First-principles data

PBE+U predicts that Na2NiSi2O6 [Fdd2] has a ΔEf of -2.58 eV atom⁻¹. PBE gives RuCoSi4 [R-3m] a ΔEf of -0.35 eV atom⁻¹. MACE-MPA-0 (machine-learned potential) predicts that ordered Mg0.5Zn0.5O [C2/m] has a ΔEf of -2.14 eV atom⁻¹. SevenNet-0 (machine-learned potential) gives SrAu2Se4 [I41/a] a ΔEf of -0.62 eV atom⁻¹.